Calculated properties

formula; symmetry; method; C44 [GPa]; Poisson's ratio (Voigt–Reuss–Hill average); polycrystalline longitudinal elastic wave velocity v_l [km s⁻¹]; transverse elastic wave velocity in the polycrystal [km s⁻¹]; θ_D from the mean sound velocity [K]
tetragonal CaSc2Rh3; No. 123; PET-OMat-S (machine-learned potential); 41.54; 0.301; 4.896; 2.611; 331.9